With r²SCAN+rVV10, we obtain for an F atom (bonded to Mo; accepting an H bond from O; F-Mo 1.95 Å) of intact adsorbed MoF6 on amorphous Al2O3 with 7.2 OH per nm² (coverage 0.90 per nm²) (remark: one small patch, and a learned potential made the glass; the surface is metastable, as it has a lower form; includes a rearrangement of the slab; at best metastable, as a reacted form is lower; a bond of the surface opens) a H···A hydrogen-bond length (accepted from O) of 2.01 Å and a Δz above the uppermost heavy atom of the adsorbate-free surface of -0.9 Å.